DFT results

A surface Ni atom (bonded to 6 Al and 4 Ni, and to Hf of the adsorbate; 0.2 Å below the adsorbate-free surface's top heavy atom) beside intact adsorbed HfCl4 on bare NiAl(110) (coverage 1.08 per nm²) was studied in r2SCAN on r2SCAN+rVV10 geometries, where its Bader charge on Ni in the ground state equals -2.20 e and its Ni Bader charge (core-hole state, incl. hole charge) equals -1.52 e.
Within r2SCAN on r2SCAN+rVV10 geometries, a surface Ni atom (bonded to 4 Si, and to 2 C of the adsorbate; 0.2 Å above the adsorbate-free surface's top heavy atom) beside intact adsorbed MgCp2 on clean NiSi(010) (Pnma setting, b the shortest axis) (coverage = 0.89/nm2) (remark: the thin slab distorts; the surface is metastable, as it has a lower form; partly dissociated, with a bond stretched by over 18%; at best metastable, as a reacted form is lower) is found to have a Bader charge on Ni in the ground state of -0.37 e and a Ni Bader charge (core-hole state, incl. hole charge) of -0.01 e.